formula	case	functional	remark	ground-state QTAIM charge of Ru [e]	Bader charge of Ru with the core hole (hole charge included) [e]
Ru(0001) (clean surface)	surface Ru atom (bonded to 9 Ru, and to C of the adsorbate; 0.1 Å above the adsorbate-free surface's top heavy atom) beside the adsorbed product of the step Cu(acac)2 → Cu(acac)* + acac*, adsorbed at an areal density of 0.99/nm²	r2SCAN on r2SCAN+rVV10 geometries	the product may have lower forms	0.07	-0.22